First-principles data

DFT-r2SCAN run on Li2SnTeO6 [Pnn2, #34] finished: frequency of the strongest IR mode = 250 cm-1, absolute infrared intensity of the most intense band = 709 km/mol, total IR intensity = 6496 km/mol, largest ωLO among the polar modes = 785 cm-1
DFT-r2SCAN run on Zn2Sn3O8 [C2/m, #12] finished: frequency of the strongest IR mode = 404 cm-1, absolute infrared intensity of the most intense band = 1527 km/mol, total IR intensity = 7762 km/mol, largest ωLO among the polar modes = 669 cm-1